Formula  Symmetry  System  Method  Result
In₂NiAg₂Cu₇  Pmm2  on the lattice of Pt2NiAg2Cu7  DFT-PBE  density of states within about 0.4 eV of the Fermi level 0.347 states/eV per atom
Ti₂VC₂N  I4mm  -  PW91  density of states within about 0.2 eV of the Fermi level 0.430 states/eV per atom